fluorite CaF2, Si-for-F substitution by DD-RSH-CAM (remark: a further charge may be stable) → highest stable charge q 5 e, lowest charge state that is stable -3 e
gaseous SbH2, name: antimony dihydride by binary-encounter-Bethe (BEB) theory on Hartree-Fock orbitals with an ωB97M-V threshold (remark: not checked against measurements) → 70 eV total electron ionisation (EI) cross-section 5.76 Å², 100 eV total electron ionisation (EI) cross-section 5.16 Å², 200 eV total electron ionisation (EI) cross-section 3.65 Å², 500 eV total electron ionisation (EI) cross-section 1.96 Å², 1000 eV total electron ionisation (EI) cross-section 1.14 Å²
RhSi (P2_13), free-standing 1.16 nm diameter [110] nanowire, 54 atoms per unit cell, composition Rh27Si27 by PBEsol on rescaled r2SCAN geometries (remark: not checked against measurements) → excess energy with respect to bulk at 0 K 0.613 eV per atom, energy relative to bulk, normalised to the nominal surface area (T = 0 K) 2.22 J m-2
hexagonal GaN, F-Ge pair (F_{N}–Ge_{Ga}), charge state +1 by r2SCAN meta-GGA → mean Bader charge on 4 N atoms at 3.2 Å from the defect centre -1.60 e, mean Bader charge on 2 N atoms at 3.5 Å from the defect centre -1.61 e, mean Bader charge on 2 N atoms at 3.7 Å from the defect centre -1.59 e, mean Bader charge on 3 Ga atoms at 4.2 Å from the defect centre 1.63 e
a Si vacancy near the interface of Si3N4 on Si(001), 1.1 Å into the Si from interface 2, at a site bonded to 2 N + 2 Si by HISS (remark: one site in one model; shallow levels aren't counted; includes a wider rearrangement of the stack) → q(EF = E_VBM), Si 2 e, stable charge state with the Fermi level at the conduction band minimum of Si -2 e
gas-phase negative ion formation via e⁻ + GaClBr2 → GaBr2⁻ + Cl by PBE0-D3(BJ)//ωB97X-D3(BJ) (remark: not checked against measurements) → thermochemical threshold at 0 K 0.95 eV
an isolated pair of neutral Zr and Bi atoms, lowest electronic state found, classical scattering by the repulsive part of the potential, by centre-of-mass energy by scalar-relativistic PBE0 (remark: not checked against measurements) → transport cross section at 100 eV 5.90 Å², transport cross section at 300 eV 3.72 Å², transport cross section at 1000 eV 2.10 Å², transport cross section at 3000 eV 1.16 Å²
a-SiO2 with 4.1 F atoms/nm², etch step (*O)2SiF2 + HCl(g) → (*O)SiClF2 + *OH (HCl breaking the Si-O back bond), reacting Si: initial d(Si-F) = 1.56, 1.58 Å, d(Si-O) = 1.60, 1.61 Å, 1.61 Å bond broken, 1.45 nm² supercell by RPBE//r2SCAN+rVV10 (remark: r2SCAN+rVV10 missed its lab check on barriers; one patch of a glass that a learned potential made; one site of one small amorphous model; the surface is metastable, as it has a lower form) → forward barrier from the adsorbed state 1.61 eV, TS energy relative to isolated reactants 1.71 eV, Ea (reverse) 1.16 eV, largest energy rise from any state to a later one on the reaction profile (overall barrier) 1.71 eV
the gas-phase reaction Al(CH3CH(CH2)CH3)2Cp → AlH(CH3CH(CH2)CH3)Cp + CH3C(CH2)CH3 by ωB97M-V//PBE0-D3(BJ) (remark: this method missed its lab check on main-group barriers) → ΔH‡ at 298 K for one step 137.5 kJ/mol
appearance of F⁺ from gaseous RuOF3 under electron impact (co-products: RuOF2 + 2 e⁻) by CCSD(T)//ωB97X-D3(BJ) (remark: not checked against measurements; some of this molecule's thresholds have a large triples correction) → thermochemical threshold at 0 K 20.21 eV
gaseous ZrCl3(OAc)⁻, doublet, anion of: (acetato)trichlorozirconium by ωB97X-D3(BJ) → maximum Hirshfeld spin population ρs(Cl) 0.07, Hirshfeld spin population on the acetato ligand 0.09
low-density a-InGaZnO4 model with ρ = 5.53 g·cm⁻³, H atom (neighbours Ga at 1.69 Å (which has 3 O), In at 1.92 Å (4 O); nearest O at 2.68 and 2.74 Å) at an O vacancy holding one H (charge -1; as H on metal; the missing O was bonded to 3 In and 1 Ga; nearest metals Zn at 1.4 Å, In at 1.8 Å, In at 2.3 Å, Ga at 3.0 Å and Ga at 3.5 Å) by r2SCAN meta-GGA (remark: such values missed their lab check, which had only other elements; a learned potential made the glass; metals trap two of the electrons, and in HSE06 such forms are almost never as stable as charge +1; includes a lasting rearrangement of the glass) → ²H quadrupolar coupling constant (C_Q) 0.062 MHz, asymmetry ηQ of the quadrupole coupling tensor 0.35